First-principles data

Au2 Cu6 Ga1 (No. 12); r2SCAN; computed band gap: 0.0 eV